First-principles data

crystal & symmetry & system & method & remark & result & measured \\
\hline
the gas-phase dissociation Mo(C2H4)(CO)5⁺ → Mo(CO)5⁺ + C2H4 & - & - & ωB97M-V//ωB97X-D3(BJ) & not checked against measurements; far from the other functionals & dissociation energy at 0 K 1.58 eV & - \\
LaMg2Pd & Cmcm & r2SCAN structure, axes a < c < b & r²SCAN & - & product ρλ of resistivity and mean free path (constant mean free path, along a) 14.2 ×10⁻¹⁶ Ω m²; product ρλ of resistivity and mean free path (constant mean free path, along b) 41.8 ×10⁻¹⁶ Ω m²; product ρλ of resistivity and mean free path (constant mean free path, along c) 21.8 ×10⁻¹⁶ Ω m²; product ρλ of resistivity and mean free path (constant mean free path, from the conductivity's mean over directions) 21.4 ×10⁻¹⁶ Ω m² & - \\
one Au atom on free-standing monolayer 1H-MoS2 with Re in place of one Mo & - & at the transition state for passing through & r²SCAN+rVV10 & - & shortest Au-Mo distance 2.63 Å; deformation energy of the sheet 7.11 eV & - \\
interstitial H near Si₃N₄ on polar Al₀.₂₅Ga₀.₇₅N faces & - & 5.4 Å into the amorphous Si3N4 from interface 2, the N face, (000-1), of Al0.25Ga0.75N against Si3N4, bonded to 1 N at charge +1, bonded to 1 Si at charge -1, Fermi level at the VBM of Al0.25Ga0.75N, against H2 molecules & HISS & one site in one model; not converged with the cell's size; not checked against measurements & formation energy (charge -1) 3.79 eV & - \\
Rh & No. 225 & platinum replacing rhodium at the 60-degree (1/2)⟨110⟩ dislocation, dislocation with b = 1/2⟨110⟩ lying along ⟨110⟩ in the (111) slip plane, defect–image distance 8.0 Å along the line & RPBE on PBEsol geometries & the same calculation in r2SCAN missed its lab check in other metals & binding energy to the dislocation (positive if they attract) 0.11 eV & - \\
gas-phase dissociation ZrCl3(NEt2)⁺ → ZrCl3⁺ + NEt2 & - & - & ωB97M-V//ωB97X-D3(BJ) & not checked against measurements & dissociation energy at 0 K 3.38 eV & - \\
Ir & No. 225 & [110] compression with full transverse and shear relaxation & r²SCAN & past the first instability in r2SCAN & transverse strain (along [001], at 19% compressive strain) 19.9 %; transverse strain (along [001], at 20% compressive strain) 22.1 %; transverse strain (along [001], at 22% compressive strain) 26.1 % & - \\
aqueous cleavage of the In-O bond of In(OH)2(H2O)-OSn(OH)3 (a cluster model of an oxide of In, Ga, Zn or Sn, such as IGZO or ITO) by oxalic acid & - & 1 M etchant, 3 more waters treated explicitly, bond from the metal to the incoming group forms first & r²SCAN-D4/SMD//B3LYP-D4 & this method missed its lab check; the metal has fewer neighbors than in many solids, so may react far more easily than its film; the metal may hold too few waters; ωB97M-V's barriers on metals are below measured ones; forms with a further bridge, which can be much lower, were left out & Gibbs energy barrier at 25 °C (largest rise from the reactants or any minimum reached first) 58.2 kJ/mol; log10 of the Eyring rate per bond in s⁻¹ (25 °C, 1 mol/L of etchant) 2.6 & - \\
CH₃C(CH₂)CH₃(a) → CH₃C(CH₂)CH₂(a) + H(a) on the Al-terminated (100) face of RuAl & - & - & r²SCAN+rVV10//rev-vdW-DF2 & the same calculation in rev-vdW-DF2 missed its lab check & activation barrier from the adsorbed reactant 1.17 eV; energy of the transition state relative to the gas-phase reactant 0.51 eV & - \\
Si(001)-(2×1) slab with the remaining surface sites passivated by hydrogen & - & band of the rock of SiH2 bonded to Cl and Si (mixed with the motion of the slab's own bonds; one mode per cell) at the reacting site after the step SiH2Cl2(g) → SiH2Cl* + Cl* (at the two atoms of one dimer (bare Si and bare Si)), cell area 2.4 nm² & r²SCAN+rVV10 & the product may have lower forms & harmonic wavenumber 478 cm-1 & - \\
rutile TiO2 & P42/mnm & Pb on Ti's site, with the pure elements as reservoirs & rev-vdW-DF2 with HSE06 band edges & not checked against measurements & formation energy with Fermi level in mid gap 7.67 eV; most stable charge with Fermi level in mid gap 0.00 e & - \\
Q³ α-cristobalite SiO₂(101) surface (4.9 SiOH nm⁻²) & - & band of the C-C stretch of CH bonded to two C and Hf (mixed with the skeletal bend at HfH bonded to five C, N and O; the lower in wavenumber of 2 such; one mode per cell) at the reacting site after the step O-Hf(C5H5)(NMe2)2* → O-HfH(C5H5)(NMe2)* + MeN=CH2 (earlier: HfCp(NMe2)3 binds at O-H and loses NMe2 as HNMe2), cell area 1.6 nm² & GGA-PBEsol & such values missed their lab check in r2SCAN+rVV10; the product may have lower forms & harmonic wavenumber 1135 cm-1 & - \\
ZrSi2 & Cmcm & (011) surface, outer planes as cut: Si/Zr/Si2/Zr at depths of 0.0/0.2/0.7/1.2 Å, axes: 3.7 × 14.8 × 3.7 Å & RPBE//rev-vdW-DF2 & not checked against measurements; the surface reconstructs far from this termination & work function 3.64 eV & ZrSi2 (Cmcm): work function = 3.95 eV \\
amorphous InGaZnO4 of low density (5.53 g/cm³) & - & In atom (bonded to 5 O and 1 H; to 6 O without the defect; 2.15 Å from the defect) at an O vacancy holding one H (charge +1; as H on metal; the missing O was bonded to 1 In and 2 Ga; nearest metals Ga at 1.7 Å, In at 2.2 Å, Ga at 2.5 Å, Zn at 3.0 Å and Ga at 3.5 Å) & HSE06 on r²SCAN geometries & such values missed their lab check, which had only other elements; a learned potential made the glass & quadrupole coupling C_Q of ¹¹⁵In 232 MHz & - \\
N-incorporated GeO₂ on Ge(001) & - & N atom (bonded to 3 Ge at 1.84 to 1.89 Å; 0.7 Å into the amorphous GeO2 from the interface) in a stack & PBEsol ΔSCF on HSE06 geometries & atoms' shifts narrowly missed their lab check; one small model of the interface & core-level N 1s binding energy (from the valence band maximum of Ge, calibrated to one measured line) 398.00 eV & - \\
missing O atom with 2 H atoms added, near the boundary of amorphous Al₂O₃ on amorphous InGa₃Zn₂O₈ & - & depth in a-Al₂O₃ = 0.4 Å, relative to interface 2 & r²SCAN & one site in one model; a nearby site is lower; a lower state of another sort isn't counted; includes a wider rearrangement of the stack; not checked against measurements & binding energy (positive if bound) relative to 2 free H atoms (charge 0 before and after) 5.18 eV & - \\